PBE+D3(BJ) gives Ga6Te4SeS (space group Cm) an electron effective mass of 0.24 m_e.
MACE-MPA-0 (machine-learned potential) predicts that the monoclinic hafnia(001) surface (space group P2₁/c) (5.2 Å thick film) has a surface energy of 1.0 J m⁻².
PBE+D3(BJ) gives As substituting for Te (site 1 of 8) in MoW3Te8 (space group Pm) (6.25% As) a N(E) within ~0.4 eV of E_F of 0.309 states/eV per atom.
PBE+D3(BJ) gives a sheet of Hf3ZrS4Se4 (space group Pm) (1 layer) a CBM depth below vacuum of 5.2 eV.
DFT (PBEsol) predicts that the HgMnSeTe(11-20) surface (space group P3m1) (6.6 Å thick film) (remark: not the ground state) has a surface energy of 0.3 J m⁻².
DFT (PBEsol) gives an ultrathin sheet of BP (boron phosphide) (space group P6₃/mmc) (2L) a CBM depth below vacuum of 4.9 eV.
DFT (LDA) gives a thin (110)-oriented layer of BSb (boron antimonide) (~8 Å thick, outermost Sb replaced by P) an ionization potential of 5.2 eV.
DFT (PBE) gives SnGe₂SiO₈ (space group Pmmm) a calculated energy band gap of 1.2 eV.
PBE+rVV10L gives the SnTiS₄(110) surface (space group Imma) (10.2 Å thick film) a CBM depth below vacuum of 5.4 eV.
rev-vdW-DF2 gives an ultrathin sheet of NbSSe (space group R3m) (4L) a cleaving energy of 0.5 J m⁻².
DFT (LDA) predicts that an ultrathin sheet of GaInSe₂ (space group R3m) (1L) has a calculated E_g (direct) of 1.473 eV.
MACE-MPA-0 (machine-learned potential) predicts that the (100) surface of anatase-type ZrO2 (space group I41/amd) (6.0 Å film) has a surface energy of 0.8 J m⁻². Measurements on ZrO2 (monoclinic, P21/c) find a mean surface energy of 3.4 J/m² (surface enthalpy, anhydrous surface, averaged over facets, calorimetry on nanoparticles).
DFT (r2SCAN) gives Co₂Th (space group P6/mmm) a mass density of 11.02 g/cm^3, a mean nearest-neighbour distance of 2.524 Å and an avg. distance from Co to its 3 NNs of 2.287 Å.
DFT (PBE) predicts that the (11-20) surface of BaGeF6 (space group R-3m) (3.7 Å film) has a surface energy of 0.2 J m⁻².
DFT (PBE) predicts that GaAlLu₂O₆ (space group R3) (remark: doubtful) has a hole eff. mass (directional harmonic avg.) of 2.598 m_e.
revTPSS gives hexagonal close-packed lithium metal a N(E) within ~0.4 eV of E_F of 0.431 states/eV per atom.